Computed values

compound; space group; method; result
YPt3P; I4mm, tetragonal; BEEF-vdW; atomic volume 18 A^3/atom
Ag6TeSe6; R-3m; r²SCAN+SOC; electronic DOS in a window of about ±0.4 eV centered on the Fermi energy 0.425 states/eV per atom